Calculated properties

SiHCl₃ adsorbed on an IrSi(011) slab (axes b < a < c), Si-terminated and precovered with 7.6 Si per nm², supercell area of 1.57 nm² by rev-vdW-DF2 -> r_max(Cl–Si), adsorbate-internal bonds 2.05 angstrom, d_Si–H of the adsorbed species 1.48 angstrom
a-InZnO (In:Zn = 2:1), O atom (neighbours In at 2.13 Å (which has 6 O), In at 2.13 Å (4 O), In at 2.17 Å (5 O), In at 2.39 Å (6 O); 2.36 Å from the defect) at an O vacancy (charge 0; the missing O was bonded to 3 In; nearest metals In at 1.6 Å, In at 2.0 Å, In at 2.1 Å, Zn at 3.6 Å and Zn at 3.6 Å), convolved with a 1 eV broadening function, energies calibrated on the observed peak of ZnO by r²SCAN with half a core hole (remark: such values missed their lab check; a learned potential made the glass) -> O K-edge onset energy (σ = 0.25 Mb) 530.36 eV, O K-edge absorption centroid position in the 528–548 eV window 538.06 eV, location of the 1st of 2 maxima in the O K-edge absorption cross-section 534.1 eV, energy position of oxygen K-edge XANES peak 2 of 2 538.7 eV
m-hafnium(IV) oxide, complex formed by a lutetium atom occupying a hafnium lattice site and a niobium atom occupying a hafnium lattice site, charge +1, spin 1/2, about C1 symmetry, nucleus: O with 3 Hf at 2.06 to 2.16 Å, 2.65 Å from the atom with the most spin by PBEsol on HSE06 geometries (remark: the sign means little, as η is near 1) -> electric quadrupole interaction constant eQV_zz/h of O-17 1.06 MHz
a-InGaZnO (In:Ga:Zn = 1:3:2), O atom (bonded to 2 In and 2 Ga at 1.89 to 2.32 Å), quenched sample no. 6, free of defects by r²SCAN with semicore states (remark: such values missed their lab check; a learned potential made the glass) -> C_Q(¹⁷O) -2.99 MHz
O₃ adsorbed on Rh(211) precovered with 1.7 hfac per nm², 1.78 nm² cell, hfac: hexafluoroacetylacetonate by r²SCAN+rVV10//rev-vdW-DF2 (remark: the same calculation in rev-vdW-DF2 missed its lab check on clean surfaces; it may split as it lands; the layer has a lower arrangement that the search missed; the search may have missed a lower arrangement of the layer; the slab's lower magnetic state isn't used) -> energy of adsorption (negative = exothermic) -3.28 eV
4H-carborundum, selenium atom occupying a carbon lattice site, 4H polytype, charge +1, spin 1/2, on the hexagonal site of C, about Cs symmetry, nucleus: Si with 4 C at 1.87 to 1.90 Å, 3.14 Å from the atom with the most spin, mean of 2 alike by HSE06 (remark: rough, as it's sensitive to the k-mesh; the isotropic part lacks core polarization) -> ²⁹Si A-tensor principal component of least magnitude -18.2 MHz, ²⁹Si hyperfine parameter A_2 (principal values ordered by magnitude) -18.4 MHz, ²⁹Si principal hyperfine coupling constant of largest magnitude -22.1 MHz
the reactant complex of the gas-phase ligand exchange WO(CH3)2F2 + Al(CH3)3 → WO(CH3)3F + Al(CH3)2F, singlet by ωB97X-D3(BJ) -> entropy change from the isolated reactants at 298 K and 1 bar -159.0 J/(mol K), r(O–Al) for the extra bond linking the two reactants 2.01 angstrom, Mayer bond index of the additional O–Al bond joining the two reactants 0.39, sum of Hirshfeld charges on the atoms of the first reactant 0.27 e
hydroxylated bixbyite In₂O₃(111) substrate with 3.4 × 10¹⁴ bridging OH groups/cm², surface In atom (bonded to 5 O, and to Cl of the adsorbate; 1.7 Å below the adsorbate-free surface's top heavy atom; one of 2 alike) beside reacted SiMe3Cl (split into C3H9Si (on O) and Cl (on In)), coverage = 0.56/nm2 by r²SCAN on r²SCAN+rVV10 geometries (remark: other products may be lower) -> ground-state q_Bader(In) 1.89 e, Q_Bader of In (final state, incl. core-hole charge) 2.30 e, range of initial-state In 3d5/2 core-level shifts among like atoms (max − min) 0.13 eV
H-terminated Ge(100)-(2×1) (one H per dimer atom), etch step (*Ge)2(*GeH)Ge(CH3) + HF(g) → (*Ge)2GeF(CH3) + *GeH2 (HF breaking the Ge-Ge dimer bond), cell area 1.28 nm² by transition-state theory on r²SCAN+rVV10 (remark: this method missed its lab check on barriers) -> log10 of the reaction rate per free site in s⁻¹ from the gas phase at 1 Torr and 25 °C -16.1, log10 of the reaction rate per free site in s⁻¹ from the gas phase at 1 Torr and 250 °C -7.8, log10 of the reaction rate per free site in s⁻¹ from the gas phase at 1 Torr and 600 °C -3.4, log10 k (k in s⁻¹, reaction from the adsorbed state, 25 °C) -10.3, log10 k (k in s⁻¹, reaction from the adsorbed state, 250 °C) -0.8
δ-ZnCl₂(100) surface, ligand transfer Cl* + Sn(acac)2 → acac* + SnCl(acac), which hands acac to a top Zn atom (originally bonded to 4 Cl), 1.82 nm² supercell by RPBE//r²SCAN+rVV10 (remark: r2SCAN+rVV10 missed its lab check on barriers; a lower path may exist; no saddle was found) -> intrinsic activation energy (relative to the adsorbed reactant) 1.37 eV
S on O's site near the interface of amorphous HfO2 on monolayer WS2, 3.0 Å into the amorphous HfO2 from interface 1, at a site bonded to 3 Hf by HSE06+D3(BJ) (remark: one site in one model; this method missed its lab check) -> isotropic part of the 33S hyperfine tensor at the atom with the largest spin, charge state +1 71.8 MHz
α-germanium(II) selenide (Pnma, orthorhombic), platinum atom occupying a germanium lattice site by r²SCAN+rVV10 -> Q_Bader(Pt), q = 0 -0.16 e, Q_Bader(Pt), q = -2 -0.32 e, Q_Bader(Pt), q = -3 -0.43 e
the reaction Mo(CH2CHCH2)4* → Mo(CH2CHCH2)3* + CH2CHCH2* on Mo(110) precovered with 9.1 NH per nm², 1.75 nm² cell by RPBE//rev-vdW-DF2 (remark: the layer has a lower arrangement that the search missed; it binds differently on the clean surface) -> difference in gas-referenced transition-state energy between the covered and clean surfaces (covered − clean) 1.82 eV
trimolybdenum silicide (Pm-3n, cubic), cobalt interstitial by PBEsol on r²SCAN geometries (remark: not checked against measurements) -> solution energy of Co relative to bulk Co 4.44 eV
AlH2(Me-amd) adsorbed on Ni(111), Me-amd: N,N'-dimethylacetamidinate by detailed balance with unit sticking on rev-vdW-DF2 (remark: this method missed its lab check on binding energies; some starts fell apart, so it may be short-lived) -> log10(k_d/s⁻¹) for desorption at 200 °C -2.5, log10(k_d/s⁻¹) for desorption at 300 °C 1.4
the reaction MoI4* → MoI3* + I* on Mo/N-terminated β-Mo2N(001) by optB88-vdW//rev-vdW-DF2 (remark: the same calculation in rev-vdW-DF2 missed its lab check; the program warned about an electronic state; it probably has a faster way to split; no saddle, as the path falls straight to the products; a reactant or product has no intact minimum; further bonds break past the saddle) -> highest energy on the proposed pathway, relative to the vapour-phase reactant -6.38 eV
amorphous In-Ga-Zn oxide (In:Ga:Zn = 5:1:6), metal atom (of those within 4 Å) whose 1s level changes most at interstitial H (charge +1) by HSE06 ΔSCF on r²SCAN geometries (remark: not checked against measurements; a learned potential made the glass; without the cell's charged background, about 0.2 eV higher per unit of positive charge; some sites include a lasting rearrangement of the glass) -> mean In 3d core-level binding-energy shift over 13 In sites (relative to the In mean in the defect-free film) 0.41 eV, lowest In 3d chemical shift from the mean indium binding energy in the defect-free film (13 sites where the atom is indium) -0.07 eV, In 3d core-level binding energy shift relative to the In average in the defect-free film (maximum over 13 sites where the atom is In) 1.00 eV
a-SiO₂ terminated by OH at an areal density of 4.1 nm⁻², band of the O-H stretch of weakly hydrogen-bonded OH bonded to Hf and Si (one mode per cell) at the reacting site after the step (O)2HfCl2* + H2O → (O)2HfCl(OH)* + HCl (earlier: HfCl4 binds at O-H and loses Cl as HCl, then the grafted group loses Cl as HCl to another O-H), 1.5 nm² surface cell by PBEsol (remark: not checked against measurements; one small patch, and a learned potential made the glass; the product may have lower forms) -> infrared band strength per cell for out-of-plane polarisation 47 km/mol
tungsten hemicarbide (P-31m, trigonal), gold interstitial by r²SCAN -> q_Bader(Au) -0.47 e, μ(Au) 0 μB, relaxation volume 17.1 Å³, closest Au-C contact 2.29 angstrom, closest Au-W contact 2.55 angstrom
monoclinic Hf₀.₅Zr₀.₅O₂ (P21/c) alloyed with Sc and Mo at 12.5% and 6.25% of the metal sites, respectively, zero stress, one Hf₁₃Zr₁₃Sc₄Mo₂O₆₄ special quasirandom structure (SQS) by HSE06 (remark: not checked against measurements) -> theoretical band gap (counting any defect levels) 3.13 eV
adsorbed N₂ on rutile TiO₂(110) after fluorination to 5.2 terminal plus 5.2 bridging F per nm², associative (non-dissociative) adsorption at 0.87 nm⁻² by HSE06-D3//r²SCAN+rVV10 (remark: not checked against measurements; depends on the slab's thickness; the surface is metastable, as it has a lower form) -> adsorption energy, defined as E(adsorbate/surface) − E(surface) − E(free adsorbate) -0.14 eV
the reaction SiH2I2* → SiHI2* + H* on Si-terminated PtSi(011) (axes b < a < c) precovered with 15.8 Si per nm², 1.58 nm² cell by r²SCAN+rVV10//rev-vdW-DF2 (remark: not checked against measurements; the surface itself rearranges; the layer rearranges into a lower form than its reference; an adsorbed state may be short-lived; the search may have missed a lower arrangement of the layer) -> ΔE of reaction with adsorbates at infinite separation -1.23 eV
gallium monoarsenide, titanium atom occupying a gallium lattice site, charge 0, spin 1/2, about D2d symmetry, nucleus: Ga with 4 As at 2.45 to 2.46 Å, 4.01 Å from the atom with the most spin, mean of 4 alike by PBEsol on HSE06 geometries (remark: a mean over unlike nuclei or directions; another electronic state than HSE06's) -> ∫(ρ↑ − ρ↓) dV over the atom's Voronoi cell 0.007 electrons
Sn on Zn's site with added H near the interface of amorphous Al2O3 on ZnO(11-20), in the ZnO, 2.3 Å away from interface 1 by HISS (remark: one site in one model; not checked against measurements) -> binding energy E_b referenced to an isolated H atom, positive for a bound state, with the defect charge unchanged at +2 1.15 eV, binding energy E_b referenced to an isolated H atom, positive for a bound state, with the defect charge unchanged at +1 2.33 eV, energy cost of removing the bound H as a free atom with the Fermi energy at the valence band edge E_v of ZnO 4.71 eV, E_bind(H) (isolated-atom reference, exothermic positive, E_F at midgap of ZnO) 2.99 eV, energy released on binding a free H atom with the Fermi level at the bottom of the ZnO conduction band 1.92 eV